First-principles data

1T-TiSe2 (space group P-3m1), +1% biaxial strain in the (0001) plane / vdW-DF-cx / density of states N(E) averaged over approximately EF ± 0.2 eV: 0.275 states/eV per atom / Fermi velocity averaged over the Fermi surface: 3.504 10⁵ m/s / energy difference ΔE with respect to the unstrained lattice: 1.910 meV/atom / avg. in-plane stress (+ = tension): 1.405 GPa